First-principles data

Task: estimate the r2SCAN+D3(BJ) result for Mg3CdSSeTe2 (Cm) (at 2 GPa).
Answer: mean clamped-ion dielectric constant 5.053 and long-wavelength refractive index n_∞ averaged over polarisation directions 2.248

Task: estimate the r2SCAN+D3(BJ)-ATM result for NaBi2TaO6 (R3) ((10-10) biaxial strain, ε_∥ = +3%, ε_⊥ = 0).
Answer: mean clamped-ion dielectric constant 4.817 and long-wavelength refractive index n_∞ averaged over polarisation directions 2.195

Q: What does AK13 give for ordered Ba0.5Sr0.5Te (R3m)?
A: The mean clamped-ion dielectric constant is 4.744, the long-wavelength refractive index n_∞ averaged over polarisation directions is 2.178 and the birefringence (n_e − n_o) is 0.094.

Q: What does PBEsol give for CsRbAg2Te2 (P-3m1) (on the lattice of CsKAg2Te2) (remark: doubtful)?
A: The mean clamped-ion dielectric constant is 9.448 and the long-wavelength refractive index n_∞ averaged over polarisation directions is 3.074.

Q: What does r2SCAN+D3(BJ)-ATM give for Ba3Sc4O9 (R-3)?
A: The mean clamped-ion dielectric constant is 4.325, the long-wavelength refractive index n_∞ averaged over polarisation directions is 2.080 and the birefringence (n_e − n_o) is 0.056.

Experiment gives unstrained SiO2 (amorphous) an electronic permittivity of 2.25 and a refractive index of 1.458 (visible).
Q: What does r2SCAN+D3(BJ)-ATM give for SiO2 (C2221) (+3.6% shear strain between [100] and [010])?
A: The mean clamped-ion dielectric constant is 2.154 and the long-wavelength refractive index n_∞ averaged over polarisation directions is 1.468.

Q: What does PBEsol give for Mg2GaAsN4 (Pmn2_1)?
A: The mean clamped-ion dielectric constant is 5.117 and the long-wavelength refractive index n_∞ averaged over polarisation directions is 2.262.

Task: estimate the r2SCAN result for CdAsO2Cl (P2_1/m).
Answer: mean clamped-ion dielectric constant 4.079 and long-wavelength refractive index n_∞ averaged over polarisation directions 2.020